Pt3 cluster on Cu(100), best structure from the search, no reaction with the substrate
functional: RPBE
remark: the same calculation in r2SCAN+rVV10 missed its lab check
energy gain per atom on clustering of isolated adatoms (positive if clustering is favourable): 0.23 eV
energy cost of splitting off one atom as an isolated adatom: 0.56 eV
energy per metal atom referenced to the bulk phase of the metal: 0.21 eV
average binding energy per atom of the supported cluster, free-atom reference (positive = bound): 4.62 eV

HF + In(OH)2(OIn(OH)2(H2O))(H2O) → InF(OH)2(H2O) + In(OH)3(H2O) in aqueous solution, 1 mol dm⁻³ in pure water, undissociated forms, no explicit solvent
functional: LC-ωPBE-D3(BJ)/SMD//B3LYP-D4
remark: checked against only a few measurements; the continuum hydrates HF too weakly
ΔG at 25 °C: -12.0 kJ mol⁻¹

bare Ru(0001), reaction Ru(EtCp)2 → C14H17Ru* + H* (by C-H scission; Ru(EtCp)2 = bis(ethylcyclopentadienyl)ruthenium) at a full inhibitor layer of hexafluoroacetylacetone (enol) (bound by Hhfac → C5HO2F6* + ½ H2; 2.5 per nm²), less one molecule per cell,, 1.57 nm² cell
functional: r²SCAN+rVV10
Bader charge on the reacting C atom in the transition state: -0.36 e
Bader charge on the reacting H atom in the transition state: 0.03 e

amorphous MoO3 surface bearing 4.1 OH groups per square nanometer, a model of the native oxide on Mo metal, reaction O-[C6H11]* + MoO2Cl2 → O-MoOCl2(O[C6H11])* at a full inhibitor layer of 3-hexyne (bound by hexyne + H* → C6H11*; 2.7 per nm²), 10 Pa gas pressure, 1.46 nm² cell
functional: transition-state theory on HSE06-D3(BJ)//r²SCAN+rVV10
remark: not checked against measurements; one patch of a glass that a learned potential made; the product can fall back, so it assumes a further step that takes 1 s; with estimated vibrations
lg(r_net / s⁻¹) per site, competing pathways excluded, T = 250 °C: -6.4
lg(r_net / s⁻¹) per site, competing pathways excluded, T = 400 °C: -7.2
lg(r_net / s⁻¹) per site, competing pathways excluded, T = 550 °C: -8.5

amorphous In-Ga-Zn oxide (In:Ga:Zn = 4:1:1), O atom (bonded to 4 In; 3.33 Å from the defect) at an O vacancy (charge +2; the missing O was bonded to 4 In; nearest metals In at 2.2 Å, In at 2.2 Å, In at 2.7 Å, In at 3.4 Å and In at 3.7 Å)
functional: DFT (r2SCAN)
remark: such values missed their lab check; a learned potential made the glass; includes a lasting rearrangement of the glass
¹⁷O QCC (C_Q): -2.30 MHz
asymmetry parameter of the nuclear quadrupole interaction: 0.66

second intermediate in the aqueous oxidation of the Ge-Si bond of Ge(OSiH3)(SiH3)2-SiH3 (a cluster model of SiGe under its native oxide) by HO2⁻, 3 further explicit waters, etchant at 1 mol/L, multistep oxidation; at this point: with the bond whole
functional: B3LYP-D4/C-PCM
Ge(central)–Si(leaving) bond length: 2.835 Å

beta-gallium sesquioxide, defect pair of an O interstitial and an O interstitial, charge -1, spin 1/2, about Ci symmetry, nucleus: Ga with 6 O at 1.94 to 2.11 Å, 4.26 Å from the atom with the most spin, mean of 2 alike
functional: hybrid DFT (HSE06)
remark: this charge is never the stable one; the isotropic part lacks core polarization
isotropic hf interaction constant a of ⁶⁹Ga: 4.03 MHz
anisotropic part (A∥ − a_iso)/2 of the ⁶⁹Ga hyperfine interaction: 1.34 MHz

amorphous phase of In-Ga-Zn-O with 1:3:2 cation stoichiometry, mean spectrum of 8 random O atoms, sample 3, generated by quenching, no defect introduced, smeared by 1 eV, energy axis anchored to the peak position measured for ZnO
functional: r²SCAN with half a core hole
remark: such values missed their lab check; a learned potential made the glass
O K-edge absorption onset at a cross section of 0.25 Mb: 531.99 eV
O K-edge XAS centroid (528–548 eV): 538.92 eV
O K-edge NEXAFS peak position (1st of 3): 534.8 eV
O K-edge photoabsorption peak location (no. 2 of 3): 537.4 eV
O K-edge photoabsorption peak location (no. 3 of 3): 540.6 eV

one excess La atom in amorphous carbon hydrogenated to 36 at.% H, energetically preferred site of each cell, arithmetic mean over cells
functional: PBEsol on r²SCAN geometries
remark: not checked against measurements; the glass is a bond-switching model
ε(1+/0) − Ev: 0.88 eV

monoclinic hafnium(IV) oxide, Ag interstitial defect, μ_tot(q = 0) = 1 μB, μ_tot(q = -1) = 0 μB
functional: DFT (r2SCAN)
remark: one charge is never the lowest (negative U); this method missed its lab check
acceptor ionization energy (0/1-): 3.78 eV
Ec − ε(0/1-): 0.81 eV

La on Si's site in a stack of amorphous SiO2 between Ru(0001) electrodes with 1.1 more O per nm², 2.8 Å from the electrode's outer plane at interface 1, at a site bonded to 4 O, 10.5×10¹³ per cm²
functional: DFT (r2SCAN)
remark: one site in one model; includes another atom's leaving its site; not checked against measurements
formation energy at the electrode's Fermi level (against double hcp La and Si): -1.85 eV

Al3Hf (#139), Hf antisite on the Al site, 4d Wyckoff site of Al, TiAl3 structure type, Pearson symbol tI8
functional: PBEsol + dilute-defect thermodynamics
remark: not checked against measurements
effective defect formation energy in the stoichiometric compound at low temperature: 1.54 eV

sinoite (disilicon dinitride oxide), defect pair of a F-on-O substitution and an O antisite on the N site, lowest-energy structure taken separately for each charge
functional: DFT (r2SCAN)
remark: not checked against measurements
ε(0/2-) − Ev: 4.70 eV
pressure coefficient of the (0/-2) transition level relative to the valence band maximum: 29 meV/GPa
∂(E_CBM − ε(0/-2))/∂P: 38 meV/GPa

single Al adatom on the fcc Al (210) surface, non-reconstructed surface
functional: PBEsol + transition-state theory with r²SCAN vibrations
remark: the same calculation in r2SCAN missed its lab check; this ideal face wouldn't be stable in equilibrium
decimal logarithm of the defect diffusivity in cm²/s for surface migration along [001] at 300 °C: -6.9

molybdenum (#229), substitutional Cl
functional: RPBE + defect scattering theory
residual resistivity per atomic percent in the dilute limit: 8.46 μΩ cm per at.%

gaseous SiH(OH)3, name: trihydroxysilane
functional: ωB97M-V without VV10//ωB97X-D3(BJ)
permanent electric dipole moment: 1.58 D